Simulation summary

- Pb8SeTe7 [C2/m], -0.8% uniaxial strain along [010]: PET-MAD-S 1.6 (machine-learned potential) energy relative to the unstrained cell 0.235 meV/atom, uniaxial stress, positive in tension -0.271 GPa
- Cd₂SSe [P3m1, #156], under biaxial strain of +0.75% in the (0001) plane: SevenNet-l3i5 (machine-learned potential) energy relative to the unstrained cell 0.778 meV/atom, mean in-plane stress, positive in tension 0.593 GPa
- GaIn₃Se₄ [P3m1, #156], +0.5% uniaxial deformation along [0001]: DFT (LDA) energy relative to the unstrained cell 0.070 meV/atom, uniaxial stress, positive in tension 0.160 GPa
- TaPbSe2 [P-6m2], -1% uniaxial strain along [11-20]: PET-MAD-S 1.6 (machine-learned potential) energy relative to the unstrained cell 0.753 meV/atom, uniaxial stress, positive in tension -1.012 GPa
- ZnSiN₂ [R3m, #160], (0001) in-plane biaxial strain of +1.5%, no out-of-plane cell relaxation: MACE-MPA-0 (machine-learned potential) energy relative to the unstrained cell 5.878 meV/atom, mean in-plane stress, positive in tension 5.611 GPa
- Mg2SnBr6, sheet, +3% biaxial strain in its plane: DFT-PBE energy relative to the unstrained cell 8.415 meV/atom, mean in-plane stress, positive in tension 0.920 N/m
- trigonal Ge₂Sb₂Te₅, +3.6% shear deformation between [11-20] and [0001]: rev-vdW-DF2 energy relative to the unstrained cell 3.698 meV/atom, shear stress 1.014 GPa
- InAgAsCl [I2₁2₁2₁, #24], under biaxial strain of -1% in the (001) plane: DFT-PBE energy relative to the unstrained cell 0.872 meV/atom, mean in-plane stress, positive in tension -0.390 GPa
- SiSn [Pmma, #51], under biaxial strain of -1.2% in the (100) plane: PET-MAD-S 1.6 (machine-learned potential) energy relative to the unstrained cell 2.787 meV/atom, mean in-plane stress, positive in tension -1.383 GPa
- monoclinic ZrLi₂O₃ [C2/c, #15], (001) in-plane biaxial strain of +1%, no out-of-plane cell relaxation: MACE-MPA-0 (machine-learned potential) energy relative to the unstrained cell 1.586 meV/atom, mean in-plane stress, positive in tension 2.380 GPa
- WNbSe₄, nanosheet, isotropic in-plane strain of +0.5%: SevenNet-l3i5 (machine-learned potential) energy relative to the unstrained cell 0.576 meV/atom, mean in-plane stress, positive in tension 0.552 N/m
- CdTe [P6₄22, #181], +2% uniaxial deformation along [0001]: DFT-PBE energy relative to the unstrained cell 1.558 meV/atom, uniaxial stress, positive in tension 0.802 GPa